Computed values

Task: estimate the GGA-PBEsol result for Bi substituting for Ni in delta-Al3Ni2 (P-3m1, No. 164) (1 in every 12 substituted).
Answer: density of states N(E) averaged over approximately E_F ± 0.4 eV 0.239 states/eV per atom

Q: What does r²SCAN give for a neutral Ti vacancy (site 1 of 4) in Ti4WAl2C3 (R3m) (40-atom cell)?
A: The density of states N(E) averaged over approximately E_F ± 0.4 eV is 0.340 states/eV per atom.